- Zr₃Ti₃Ge₂As (space group P-62m), (0001) in-plane biaxial strain of -1%: r2SCAN unit-cell parameter a 6.971 angstrom, cell length c 3.805 angstrom, ρ_calc 6.611 g cm⁻³, average nearest-neighbor distance 2.677 angstrom, shortest Ge–neighbor distance in the first coordination shell 2.681 angstrom, longest center-to-vertex distance in the Ge coordination polyhedron 2.846 angstrom
- In5Sb3S3 (space group Pmm2): r2SCAN lowest zone-centre optic mode frequency (negative when imaginary) 28.43 cm⁻¹
- Hg2ZnSe3 (space group Cm): Hartree-Fock calculated electronic band gap 6.02 eV
- Ca₂PtGaO₆ (space group R-3), external pressure of 12 GPa: r2SCAN unit-cell parameter a 5.404 angstrom, cell length c 12.60 angstrom, ρ_calc 6.891 g cm⁻³, average nearest-neighbor distance 1.988 angstrom, shortest Ga–neighbor distance in the first coordination shell 1.921 angstrom, longest center-to-vertex distance in the Ga coordination polyhedron 1.921 angstrom